First-principles data

WRu4Al3 [Pmmm] was studied in r2SCAN, where its density equals 10.10 g/cm3, its average nearest-neighbor distance ⟨dNN⟩ equals 2.581 angstrom, its a equals 3.038 angstrom, its b lattice parameter equals 4.287 angstrom, its c-axis lattice parameter equals 8.445 angstrom and its average nearest-neighbor distance at the 8-coordinate W site equals 2.601 angstrom.

Zn3InAl [P6_3mc] was studied in PET-OMat-S (machine-learned potential) (remark: without LO-TO splitting), where its top zone-centre optical mode equals 259 1/cm.